{"formula": "VWMoSi6", "sg": "Fmm2, #42", "case": "neutral silicon vacancy defect (Va_Si) (next to 1 Mo, 5 Si, 3 V and 1 W), 27-atom cell, from the pure elements", "xc": "PET-OMat-S (machine-learned potential)", "formation enthalpy [eV]": 2.71}